Computed values

We ran r2SCAN ΔSCF on r2SCAN+rVV10 geometries on a surface Al atom (bonded to 3 O, and to O of the adsorbate; 0.3 Å above the adsorbate-free surface's top heavy atom) beside reacted hexafluoroacetylacetone (enol) (split into C5HF6O2 (on Al) and H (on O)) on bare, unpassivated (0001) surface of the α polymorph of Al2O3 (surface coverage 0.73 nm⁻²) (remark: its lab check passed, but had no case like this; its calibration, in a metal, may not carry over; other products may be lower) and found that its core-level Al 2p3/2 binding energy (from the vacuum level of the adsorbate-free surface, calibrated to one measured line) is 78.92 eV.